crystal	space group	case	functional	remark	result
V2ZnN	P63/mmc	(10-10) surface, 9.9 Å film	HISS	-	electronic density of states near the Fermi level (within about 0.2 eV) 0.357 states/eV per atom
At2Pb	P63mc	2D sheet, 1 layer	r2SCAN+rVV10	-	ΔHf -0.75 eV/atom
Ce2Cu2Mg	P4/mbm	-	PBEsol	-	electronic density of states near the Fermi level (within about 0.4 eV) 3.400 states/eV per atom; spin polarisation in the vicinity of the Fermi level 25.24 %; maximum local spin moment 0.286 Bohr magnetons
GeN2Sr6	C2/m	(010) surface plane, 5.3 Å film	r2SCAN	-	work function 2.48 eV
MoSe4Ti	C2/m	-	MS1	-	electronic density of states near the Fermi level (within about 0.4 eV) 0.533 states/eV per atom
Ag12In3Sn	Fmmm	neutral Ag-on-In antisite (site 1 of 2), 32-atom cell	HSE06	-	electronic density of states near the Fermi level (within about 0.4 eV) 0.268 states/eV per atom
Ti2V2C3	C2/m	(010) surface, 4.5 Å film	r2SCAN	-	work function 3.47 eV
SrZn3	C2/m	(100) surface plane, 6.1 Å film	HSE06	-	electronic density of states near the Fermi level (within about 0.4 eV) 0.515 states/eV per atom
rocksalt CHf	Fm-3m	Br_C, 1 in 16	r2SCAN	-	electronic density of states near the Fermi level (within about 0.4 eV) 0.190 states/eV per atom
IrLiSn4	Fmmm	Ag_Li, 1 in 4	r2SCAN	-	electronic density of states near the Fermi level (within about 0.4 eV) 0.220 states/eV per atom
Al4Ga4Mg5	I4/m	(110) surface plane, 7.7 Å film	PBEsol	doubtful	electronic density of states near the Fermi level (within about 0.2 eV) 0.390 states/eV per atom
NbS8V2W	Pmm2	-	PBEsol+DMFT	-	maximum long-time d-shell magnetic moment in the paramagnetic phase 0.747 Bohr magnetons; maximum short-time (τ = 0) d-shell moment 1.900 Bohr magnetons